With PBEsol, we obtain for Ta₂CrN₃ in P6̄2m, No. 189 (at 9 GPa) a volume of 10.3 Å³ per atom.